Calculated properties

With r2SCAN meta-GGA, we obtain for an eitelite Na2Mg(CO3)2(0001) slab (terminated by Na over CO3) an energy of occupied surface states above the valence band maximum of 0.17 eV and a half the trace of the surface stress tensor (tensile positive) of -1.4 N/m.
Calculations on a Rb2NaMoF6(110) slab in Fm-3m, No. 225 (terminated by 2 F over Rb2NaMoF2) with r2SCAN+U yield an energy of occupied surface states above the valence band maximum of 0.77 eV, an E_CBM − ESS (lowest unoccupied surface state) of 0.36 eV and a half the trace of the surface stress tensor (tensile positive) of -0.2 N/m.
With r2SCAN meta-GGA, we obtain for the (210) surface of KNOF2 in Pnma (ending in F over N) an energy of occupied surface states above the valence band maximum of 0.19 eV and a half the trace of the surface stress tensor (tensile positive) of 0.1 N/m.
With r2SCAN meta-GGA, we obtain for a benitoite-type BaTiSi3O9(0001) slab (terminated by half a layer of BaTi over 3 O) an energy of occupied surface states above the valence band maximum of 0.64 eV, an E_CBM − ESS (lowest unoccupied surface state) of 2.46 eV and a half the trace of the surface stress tensor (tensile positive) of -2.6 N/m.
With r2SCAN+U, we obtain for a betaII-lithium manganese orthosilicate(010) slab (terminated by Li2O2 over MnSiO) an energy of occupied surface states above the valence band maximum of 0.27 eV and a half the trace of the surface stress tensor (tensile positive) of -0.2 N/m.
With r2SCAN+U, we obtain for a Ca5CoO6(131) slab in C2/m, No. 12 (terminated by Ca5CoO6 over Ca5CoO6) an energy of occupied surface states above the valence band maximum of 0.16 eV and a half the trace of the surface stress tensor (tensile positive) of 2.1 N/m.
Calculations on a LuWO4(010) slab in P2/c, No. 13 (terminated by 2 O over Lu) with r2SCAN+U yield an energy of occupied surface states above the valence band maximum of 0.54 eV and a half the trace of the surface stress tensor (tensile positive) of 1.4 N/m.
Calculations on an AgAlGe2O6(110) slab in C2/c, No. 15 (terminated by O over Ag) with r2SCAN meta-GGA yield an energy of occupied surface states above the valence band maximum of 0.85 eV, an E_CBM − ESS (lowest unoccupied surface state) of 0.12 eV and a half the trace of the surface stress tensor (tensile positive) of 1.8 N/m.
With r2SCAN meta-GGA, we obtain for a ZnScRhO4(011) slab in Imma, No. 74 (terminated by half a layer of Sc over Zn) an energy of occupied surface states above the valence band maximum of 0.24 eV and a half the trace of the surface stress tensor (tensile positive) of -1.4 N/m.
Calculations on a double perovskite YNMO(010) slab (terminated by O over O and Y) with r2SCAN+U yield an energy of occupied surface states above the valence band maximum of 0.34 eV, an E_CBM − ESS (lowest unoccupied surface state) of 0.56 eV and a half the trace of the surface stress tensor (tensile positive) of 0.6 N/m.
Calculations on the (01-12) surface of GaRuF6 in R-3 (ending in F over 2 F) with r2SCAN meta-GGA yield an energy of occupied surface states above the valence band maximum of 0.47 eV, an E_CBM − ESS (lowest unoccupied surface state) of 0.11 eV and a half the trace of the surface stress tensor (tensile positive) of 0.5 N/m.
Calculations on the (100) surface of AlV3O9 in C2/c (ending in half a plane of Al over O) with r2SCAN meta-GGA yield an energy of occupied surface states above the valence band maximum of 0.24 eV and a half the trace of the surface stress tensor (tensile positive) of -0.5 N/m.
Calculations on a RbLaF4(100) slab in Pnma, No. 62 (terminated by half a layer of F over F) with r2SCAN meta-GGA yield an energy of occupied surface states above the valence band maximum of 0.36 eV, an E_CBM − ESS (lowest unoccupied surface state) of 0.17 eV and a half the trace of the surface stress tensor (tensile positive) of 0.6 N/m.
Calculations on a Ba5Co5O14(100) slab in C2, No. 5 (terminated by Ba2CoO2 over O) with r2SCAN+U yield an energy of occupied surface states above the valence band maximum of 0.29 eV and a half the trace of the surface stress tensor (tensile positive) of 0.9 N/m.
Calculations on a (001) slab of RbVO(PO4) (rubidium vanadyl phosphate) in P212121, No. 19 (terminated by O over 2 O) with r2SCAN+U yield an energy of occupied surface states above the valence band maximum of 0.11 eV, an E_CBM − ESS (lowest unoccupied surface state) of 0.98 eV and a half the trace of the surface stress tensor (tensile positive) of -0.2 N/m.
Calculations on a MnSc2O4(111) slab in Fd-3m, No. 227 (terminated by half a layer of Sc over Mn) with r2SCAN+U yield an energy of occupied surface states above the valence band maximum of 0.49 eV, an E_CBM − ESS (lowest unoccupied surface state) of 1.74 eV and a half the trace of the surface stress tensor (tensile positive) of -1.9 N/m.
Calculations on a layered perovskite Rb2MgF4(100) slab (terminated by Rb2MgF4 over Rb2MgF4) with r2SCAN meta-GGA yield an energy of occupied surface states above the valence band maximum of 0.64 eV and a half the trace of the surface stress tensor (tensile positive) of 0.8 N/m.
With r2SCAN+rVV10, we obtain for an In2SiS3(100) slab in P-1, No. 2 (terminated by In over S) an energy of occupied surface states above the valence band maximum of 0.11 eV and a half the trace of the surface stress tensor (tensile positive) of 0.0 N/m.
With r2SCAN meta-GGA, we obtain for a (001) slab of AgMoO2(PO4) in P21/c, No. 14 (terminated by Ag (out of AgO2) over half a layer of O, O, 2 O (out of AgO2) and AgMo2OP) an energy of occupied surface states above the valence band maximum of 0.13 eV, an E_CBM − ESS (lowest unoccupied surface state) of 0.20 eV and a half the trace of the surface stress tensor (tensile positive) of -0.3 N/m.
With r2SCAN meta-GGA, we obtain for the (10-11) surface of Sr3ZnNb2O9 in P-3m1 (ending in half a plane of ZnO2 over SrO) an energy of occupied surface states above the valence band maximum of 0.27 eV, an E_CBM − ESS (lowest unoccupied surface state) of 0.13 eV and a half the trace of the surface stress tensor (tensile positive) of 0.2 N/m.
With r2SCAN meta-GGA, we obtain for a RuP3(001) slab in P-1, No. 2 (terminated by P over Ru) an energy of occupied surface states above the valence band maximum of 0.35 eV, an E_CBM − ESS (lowest unoccupied surface state) of 0.66 eV and a half the trace of the surface stress tensor (tensile positive) of 1.4 N/m.
Calculations on a CaY2O4(101) slab in Pnma, No. 62 (terminated by O (out of YO) over O, Y (out of YO) and Ca) with r2SCAN meta-GGA yield an energy of occupied surface states above the valence band maximum of 0.36 eV, an E_CBM − ESS (lowest unoccupied surface state) of 0.20 eV and a half the trace of the surface stress tensor (tensile positive) of 1.5 N/m.
With r2SCAN meta-GGA, we obtain for the (110) surface of BaPd2O3 in I41/amd (ending in half a plane of Pd over BaO3) an energy of occupied surface states above the valence band maximum of 0.14 eV and a half the trace of the surface stress tensor (tensile positive) of 1.5 N/m.
Calculations on a BaGa2Si2O8(11-1) slab in C2/c, No. 15 (terminated by O over GaSi, 2 O and 4 O) with r2SCAN meta-GGA yield an energy of occupied surface states above the valence band maximum of 0.53 eV, an E_CBM − ESS (lowest unoccupied surface state) of 0.11 eV and a half the trace of the surface stress tensor (tensile positive) of 0.1 N/m.